Simulation summary

Within DFT-r2SCAN, a (010) film of Au3In5Sn (about 14 Å thick ({110} on the underlying cubic axes), with Al for the outermost In) is found to have a workfunction of 4.42 eV.
Within DFT-HSE06, Ga2AlSi3P3 in Cm, monoclinic is found to have a calculated band gap of 1.70 eV.
intermetallic HfCuGaAl in Pmmm, orthorhombic was studied in r²SCAN+SOC, where its electronic DOS in a window of about ±0.4 eV centered on the Fermi energy equals 0.333 states/eV per atom.
Within MACE-MPA-0+D3(BJ) (machine-learned potential), BiSb5Se6Te3 in Cm, monoclinic is found to have a volume of 28.3 Å³/atom.
intermetallic FeCo4Pd5 in Pmmm, orthorhombic was studied in PET-OMat-S (machine-learned potential), where its bulk elastic modulus equals 151 GPa.
Within DFT-r2SCAN, BeCdMg4S3Te3 in Cm, monoclinic is found to have a calculated band gap of 2.32 eV.
Within DFT-r2SCAN, F(O) (next to 4 La) in lanthanum iridium oxide La2Ir2O7 in Fd-3m, cubic (1 out of 28) is found to have an electronic DOS in a window of about ±0.4 eV centered on the Fermi energy of 0.398 states/eV per atom.
Within DFT-r2SCAN, Ag(Cu) in intermetallic Pt2CuAl in Pmmm, orthorhombic (1 out of 8) is found to have an a-axis length of 2.848 Å, a unit-cell edge length b of 3.447 Å, a unit-cell parameter c of 5.678 Å, an average of the 12 shortest interatomic distances from the doping site of 2.766 Å and a volume change per atom of 1.371 %.